Computed values

## Pt2Si [Fm-3m]
WC results
computed band gap: 0.0 eV

## BaPbN2C2S2Cl2 [Pm], uniaxial ε_[010] = -2.4%, ε_⊥ = 0
HSE06@PBE results
computed band gap: 3.9 eV

## MoSi2-type Ti2Zn
DFT (r2SCAN) results
computed band gap: 0.0 eV

## rhombohedral GeTe
HSE03 results
computed band gap: 0.5 eV
measured: optical gap = 0.8 eV (crystalline, approximate absorption edge, probably Burstein-shifted above the true gap)